ωB97M-V//ωB97X-D3(BJ) gives the gas-phase dissociation Mo(O)Et⁻ → MoEt⁻ + O (remark: not checked against measurements; a ground state's spin is unsure) a dissociation energy at 0 K of 6.49 eV. HSE06 on r²SCAN geometries predicts that an In atom (bonded to 6 O; 3.84 Å from the defect) at an O vacancy (charge 0; the missing O was bonded to 3 In and 1 Ga; nearest metals Ga at 1.8 Å, In at 2.0 Å, In at 2.4 Å, In at 2.5 Å and Ga at 3.5 Å) in non-crystalline In–Ga–Zn oxide with [In]:[Ga]:[Zn] = 2:1:2 (remark: such values missed their lab check, which had only other elements; a learned potential made the glass) has an indium-115 quadrupolar coupling C_Q of -218 MHz. HSE06 ΔSCF predicts that a Si atom (bonded to 1 O at 1.64 Å and 3 Si at 2.32 to 2.40 Å; 0.6 Å into the Si0.75Ge0.25 from the Si0.75Ge0.25/SiO2 interface at the channel's lower face) in a stack of HfO2/SiO2 dielectric stack on the (001) surface of Si0.75Ge0.25 constrained in plane to the Si lattice constant (remark: atoms' shifts narrowly missed their lab check; one small model of the interface; the alloy is an ordered stand-in; the frozen core made Si's shifts 12% too large in test molecules) has a ΔEB(Si 2p) referenced to the average line position inside the Si0.75Ge0.25 of 0.93 eV. PBE0-D3(BJ)//ωB97X-D3(BJ) gives the ionizing electron–NbCl5(AsH3) collision in the gas phase that yields the NbCl5 cation, a neutral AsH3 fragment and 2 free electrons (remark: not checked against measurements) a 0 K thermochemical threshold energy of 10.51 eV. r²SCAN on r²SCAN+rVV10 geometries predicts that a surface O atom (bonded to H and Si, and to Ta of the adsorbate; donating an H bond to O; level with the adsorbate-free surface's top heavy atom) beside intact adsorbed TaF5 on α-cristobalite SiO2 (101) with silanol number αOH = 4.9 nm⁻² (single silanols) (surface concentration Γ = 0.61 nm⁻²) has a Q_Bader of O (ground state) of -1.47 e and a QTAIM charge of O in the presence of the core hole, including the hole's charge of -0.92 e. r²SCAN+rVV10 predicts that the reaction O-H* + Ru(tmm)(CO)3 → O-Ru(CO)3(tmm·H)* (Ru(tmm)(CO)3 = tricarbonyl(trimethylenemethane)ruthenium) at a full inhibitor layer of ethanol (bound by EtOH + OH* → C2H5O* + H2O; 5.6 per nm²), less one molecule per cell, on Cu2O(100) with 5.6 bridging OH per nm² (a model of copper's native oxide) (1.43 nm² cell) has a Bader charge of the reacting O atom at the transition state of -1.11 e, a Bader charge of the reacting H atom at the transition state of 0.45 e, a Bader charge of the reacting Ru atom at the transition state of 1.02 e and a Bader charge of the reacting C atom at the transition state of -0.18 e. rev-vdW-DF2//r²SCAN+rVV10 gives SiMe4 adsorbed on Si(110), with one H on each top Si atom (adsorbed without dissociation, 0.80/nm²) (remark: not checked against measurements) an Ead (negative values indicate attraction to the surface) of -0.29 eV. ωB97M-V//ωB97X-D3(BJ) predicts that F loss from GeF(OH)⁺ to give Ge(OH)⁺ in the gas phase (remark: not checked against measurements) has a dissociation energy at 0 K of 1.85 eV. r2SCAN gives TaN (P-6m2) (WC-type crystal, [2-1-10] shear loading on (0001), cell otherwise free to relax) (remark: past the first instability in r2SCAN) a length of the most stretched Ta–N bond at 17.5% shear strain of 2.441 angstrom, a length of the most stretched Ta–N bond at 21% shear strain of 2.494 angstrom, a length of the most stretched Ta–N bond at 24.5% shear strain of 2.548 angstrom, a length of the most stretched Ta–N bond at 28% shear strain of 2.605 angstrom and a length of the most stretched Ta–N bond at 31.5% shear strain of 2.663 angstrom. r²SCAN+rVV10 gives a free-standing (100) slab of polar orthorhombic (Pca21) ZrO2 with 8 cation layers (bare slab, polar direction along c) (remark: not checked against measurements; the k-mesh can miss a band edge) a VBM depth below the mean vacuum level of the two faces of 7.58 eV, an electron affinity E_vac − EC (avg. of both sides) of 3.57 eV and a calculated electronic band gap (counting any surface states) of 4.0 eV. LAK + Boltzmann transport with a constant mean free path predicts that Cs7O (P-6m2) (DFT-r2SCAN optimised crystal structure) (remark: the same calculation in r2SCAN missed its lab check) has a Hall carrier density at 295 K from the absolute value of the average Hall coefficient of 0.437 ×10²² cm⁻³ and a Hall mobility μH at 295 K per nanometer of mean free path of 1.95 cm² V⁻¹ s⁻¹. r²SCAN+rVV10//rev-vdW-DF2 predicts that CH3 adsorbed on Al-terminated γ-TiAl(110) (in-plane cell area 1.37 nm²) (remark: not checked against measurements; the surface itself rearranges; at best metastable in rev-vdW-DF2; lies above a mixture of thinner and denser layers in rev-vdW-DF2; may be far too high, as forms that rebuild the surface were set aside; the slab's lower magnetic state isn't used) has an integral adsorption energy per adsorbate at 13.9 nm⁻² (negative if bound) of -1.32 eV. r²SCAN with half a core hole predicts that an O atom (neighbours Ga at 1.81 Å (which has 4 O), Zn at 1.95 Å (4 O), In at 2.28 Å (4 O); 3.19 Å from the defect) at an O vacancy (charge 0; the missing O was bonded to 1 In and 2 Ga; nearest metals Ga at 1.4 Å, In at 1.7 Å, Ga at 2.9 Å, Zn at 3.3 Å and Ga at 3.4 Å) in non-crystalline In–Ga–Zn oxide with [In]:[Ga]:[Zn] = 1:2:1 (remark: such values missed their lab check; a learned potential made the glass) has an O K-edge absorption onset shift relative to the same atom without the defect of -0.47 eV and an O K-edge absorption centroid shift relative to the same atom without the defect of -0.07 eV. LC-ωPBE-D3(BJ)/SMD//B3LYP-D4 with no outer waters predicts that the aqueous equilibrium [ReO3F(H2O)2] + HF ⇌ [ReO2F2(OH)(H2O)] + H2O (remark: not checked against measurements, and ωB97M-V/SMD's mean absolute error on binding constants is 8.1 log units) has a log_10 K (25 °C) of -1.1. r2SCAN gives a Zn atom (bonded to 4 O; 2.50 Å from the defect) at interstitial H (charge -1; as a hydroxyl; nearest metals Ga at 2.3 Å, In at 2.4 Å, In at 2.4 Å, Zn at 2.5 Å and Ga at 2.5 Å) in non-crystalline In–Ga–Zn oxide with [In]:[Ga]:[Zn] = 2:2:1 (remark: not checked against measurements; a learned potential made the glass; it may ionize in a larger cell; metals trap two of the electrons, and in HSE06 such forms are almost never as stable as charge +1; without the cell's charged background, about 0.2 eV higher per unit of positive charge; with the core hole its sign may differ) a Zn 1s binding energy shift in the initial-state approximation, relative to the Zn mean in the pristine film of -0.14 eV and a Zn 1s binding energy shift in the initial-state approximation, relative to the same atom without the defect of 0.06 eV. PBEsol predicts that monolayer SnTe in the SnS structure (ε_zigzag = +4%, armchair axis fixed, relaxed from a polar configuration) (remark: not checked against measurements; it has no polar well) has a valence band maximum with respect to the top-surface vacuum level of -4.117 eV and an E_CBM w.r.t. the vacuum above the top surface of -3.712 eV. r²SCAN+rVV10 predicts that TaCl5 on the bare iridium (111) surface (adsorbed without dissociation, 0.98/nm²) has an E_def(surface) of 0.37 eV, an adsorbate preparation energy of 3.31 eV, an interaction energy of adsorbate and substrate frozen in their adsorbed geometries of -6.52 eV, a nonlocal dispersion contribution to the adsorption energy of -1.01 eV, a ΔE_ZPE on adsorption of 0.03 eV and a harmonic wavenumber of the highest-frequency adsorbate mode of 355 1/cm. rev-vdW-DF2 gives the RhCl(CO)2 adsorbate on the Al/Rh-terminated RhAl(110) facet (remark: some starts fell apart, so it may be short-lived) a smallest bond length between Rh of the adsorbate and Al of the surface of 2.37 angstrom, a shortest adsorbate-surface Rh-Rh bond length of 2.80 angstrom, a smallest bond length between C of the adsorbate and Rh of the surface of 1.99 angstrom, a smallest bond length between Cl of the adsorbate and Al of the surface of 2.56 angstrom, a smallest bond length between Cl of the adsorbate and Rh of the surface of 2.58 angstrom and a maximum Rh-C bond length within the adsorbate of 2.02 angstrom. r2SCAN gives an O atom (neighbours Ga at 1.82 Å (which has 3 O), Ga at 1.85 Å (5 O), Ga at 2.06 Å (5 O); 3.77 Å from the defect) at interstitial H (charge 0; as a hydroxyl; nearest metals Ga at 2.4 Å, Ga at 2.6 Å, Ga at 2.6 Å, Ga at 3.2 Å and Ga at 3.2 Å) in amorphous Ga2O3 (remark: a learned potential made the glass; this form is never the stable one in HSE06) a Ns↑ − Ns↓ in the atom's PAW sphere of 0.007 electrons and a p-orbital spin population in the atom's PAW sphere of 0.047 electrons. rev-vdW-DF2//r²SCAN+rVV10 gives the reaction Mo(CO)6 → MoC6O6(NH2)* (in which the surface's Si-N bond parts, with what it took from the surface in brackets) at a full inhibitor layer of hexafluoroacetylacetone (enol) (bound by Hhfac + NH2* → C5HO2F6* + NH3; 1.7 per nm²) on amorphous Si3N4 surface with 4.3 NH2 nm⁻² and 4.3 NH nm⁻² (A = 1.16 nm² per cell) (remark: not checked against measurements; its edge-sharing tetrahedra may be unusually reactive; one patch of a glass that a learned potential made; the slab has a lower form) a TS energy relative to separated reactants of 1.38 eV, a surface reaction barrier starting from the adsorbed state of 1.74 eV, a shift of the transition-state energy by the inhibitor, inhibited less uninhibited surface, each at its best site of 0.35 eV and a reaction energy to the adsorbed products, relative to the separated reactants of 0.19 eV. r²SCAN molecular dynamics predicts that the recoil ejection of GeH2 from the surface of H-passivated Si0.5Ge0.5(100)-2×1 (one H on every dimer atom) after an uptake of 1.6 HCl/nm² (kick along the outward normal to the group GeH2 as a whole, which has 1 Ge-Ge and 1 Ge-Si bonds to the surface and whose Ge lies 1.82 Å below the highest atom, 1.22 nm² cell at 0 K, one trajectory after a recoil of 5.786 eV) has a force on the GeH2 group directed back towards the surface at 13.99 fs of 2.67 eV/Å, a force on the GeH2 group directed back towards the surface at 29.39 fs of 3.21 eV/Å, a force on the GeH2 group directed back towards the surface at 49.17 fs of 2.89 eV/Å, a force on the GeH2 group directed back towards the surface at 76.61 fs of 1.21 eV/Å, a force on the GeH2 group directed back towards the surface at 117.66 fs of 0.09 eV/Å and a force on the GeH2 group directed back towards the surface at 166.52 fs of 0.14 eV/Å. HSE06 on r²SCAN geometries predicts that a Ga atom (bonded to 4 O; 3.44 Å from the defect) at an O vacancy holding one H (charge +1; as H on metal; the missing O was bonded to 2 In and 2 Zn; nearest metals Zn at 1.8 Å, In at 2.2 Å, Zn at 2.6 Å, In at 3.1 Å and Ga at 3.1 Å) in non-crystalline In–Ga–Zn oxide with [In]:[Ga]:[Zn] = 3:1:1 (remark: such values missed their lab check; a learned potential made the glass) has a ⁷¹Ga quadrupolar coupling constant C_Q of 10.2 MHz. ωB97X-D3(BJ) predicts that gaseous InH2(tBu) (name: (tert-butyl)dihydridoindium) has a vibrational zero-point energy of 3.605 eV. a mean-field microkinetic model on r²SCAN+rVV10//rev-vdW-DF2 (worse than guessing on published processes) gives thermal ALD of Ru on Ru(0001) from Ru(tmm)(CO)3, then (CH3)3CNH2 (doses: 10 Pa for 2 s then 100 Pa for 10 s, with 5 s purges, tmm: trimethylenemethane) (remark: this model missed its lab check; the model has no sink for the precursor's carbon, so any that stays limits growth; no growth of Ru, with solid C favoured; that may be false, as this functional puts deposition too far uphill) a net Ru loading per cycle at T = 200 °C of 0.00 atoms/nm². r²SCAN with HSE06 band edges gives Ge(Hf) in HfZrO4 (P-1) (atomically ordered alloy) an E_ZPL (hole capture, initial charge -2) of 3.51 eV, a relaxation energy for hole capture in charge state -2 of 1.06 eV, a mean energy of the phonons coupled to hole capture by a centre of charge -2 of 66 meV, a HR factor S, lower limit (h⁺ capture, charge state -2) of 16.0, a ΔEb (classical, nonradiative hole capture, q = -2) of 1.42 eV and a FWHM at 300 K of the luminescence from hole capture by a centre of charge -2 of 0.67 eV. ωB97M-V//ωB97X-D3(BJ) predicts that the gas-phase dissociative electron attachment e⁻ + GaBr3(SMe2) → GaBr2(SMe2) + Br⁻ (remark: not checked against measurements) has a 0 K thermochemical threshold energy of 0.45 eV. HSE06 gives V_O near the Al2O3/In0.5Ga0.5As(001) interface (As-terminated In0.5Ga0.5As) (5.2 Å into the amorphous Al2O3 from interface 1, the upper As-terminated (001) face of In0.5Ga0.5As against Al2O3, at a site bonded to 3 Al, Fermi level at the VBM of In0.5Ga0.5As, against O2 molecules) (remark: one site in one model; not checked against measurements) an E_f (q = +1) of 5.99 eV and an E_f (q = 0) of 6.44 eV. r²SCAN+rVV10//rev-vdW-DF2 predicts that the reaction 3 MoO2I2(g) → Mo(s) + 2 MoOI3(g) + 2 O2(g) (remark: this method missed its lab check, putting depositions too far uphill) has a reaction energy without zero-point or thermal corrections of 9.52 eV, a Gibbs free energy change at 200 °C for gaseous reactants and products each at 1 bar of 8.66 eV, a Gibbs free energy change at 300 °C for gaseous reactants and products each at 1 bar of 8.48 eV and a Gibbs free energy change at 400 °C for gaseous reactants and products each at 1 bar of 8.31 eV. PBE0-D3(BJ)/SMD//B3LYP-D4 gives the aqueous cleavage of the Si-Si bond of SiH(SiH3)(OH)-SiH3 (a cluster model of silicon) by water (helped by H3PO4) (3 further explicit waters, etchant at 1 mol/L, associative path) (remark: this method missed its lab check) a complexation free energy at 25 °C (reactant complex minus separated reactants) of 7.5 kJ/mol, a free energy of TS1 (Si–O formation with H transfer) relative to the isolated reactants at 25 °C of 84.4 kJ/mol, a ΔGIM relative to the sum of the isolated reactants (adduct intermediate, T = 25 °C) of 84.2 kJ/mol, a Gibbs free energy of TS2 (Si–Si cleavage with 2 H transfers) relative to the separated reactants at 25 °C of 102.7 kJ/mol and a relative Gibbs energy of the post-reaction complex (25 °C, separated reactants as zero) of -52.5 kJ/mol. r²SCAN+rVV10 predicts that initially clean amorphous InGaZnO4 with 6.0 O atoms per nm² each replaced by 2 Br (surface area of 1.16 nm² per cell) (remark: a rebuilt layer, which a real surface needn't reach; one patch of a glass that a learned potential made) has an initial-state mean Bader charge of the surface indium atoms that go on to bond 1 added Br of 1.92 e, a post-modification mean Bader charge of surface In bound to 1 added Br of 1.84 e, a dbb(In–O), mean over intact back bonds, before modification, surface In bonded to 1 added Br of 2.130 angstrom and a mean bond distance from surface In carrying 1 added Br to its back-bonded O neighbors, intact bonds, after modification of 2.114 angstrom. DLPNO-CCSD(T)/CBS//B3LYP-D4 plus ωB97M-V/SMD solvation gives Ge–H bond scission by OH⁻(aq) in the SiGe model cluster Ge(SiH3)F2–H (3 additional explicit water molecules, 1 M etchant, associative mechanism) (remark: this method missed its lab check; rough, as its top isn't a saddle; ωB97M-V's barriers for Ge and SiGe are far above those from measured etch rates) a largest free energy barrier at 25 °C measured from the reactants or any preceding minimum of 133.7 kJ/mol and a lg(k/s⁻¹) per bond from Eyring theory at 25 °C and c(etchant) = 1 mol/L of -10.6. r²SCAN + T-matrix and Boltzmann transport gives Cl on C's site in C (Fd-3m) (charge +2, 1 unpaired electron, no free-carrier scattering, 1e20 defects/cm³) (remark: this method missed its lab check on dopants that give free carriers; leaves out scattering by the defect's spin or reorientation) a loss of lattice thermal conductivity (LTC) at 300 K of 77 % and an additional thermal resistivity at 300 K of 1.4 m K/kW.